DFT results

Calculations on Lu<sub>4</sub>Te<sub>2</sub>SeS (P2/m, no. 10) with HSE06 hybrid DFT yield a volume of 24 A^3/atom.
With r2SCAN meta-GGA, we obtain for manganese aluminum silicide (Mn<sub>2</sub>Al<sub>3</sub>Si<sub>2</sub>) (Cm, no. 8) a formation energy from the elements of -0.2 eV per atom.